compound & space group & case & method & energy of formation for net charge +2 with the electron chemical potential at the VBM [eV] & energy of formation for net charge 0 with the electron chemical potential at the VBM [eV] & energy of formation for net charge -1 with the electron chemical potential at the VBM [eV] \\
\hline
orthorhombic Na$_2$LuMoO$_4$(PO$_4$) & Ibca & Na monovacancy, growth conditions giving the lowest defect formation energy & r2SCAN with HSE06 band edges & 0.49 & 2.04 & 3.45 \\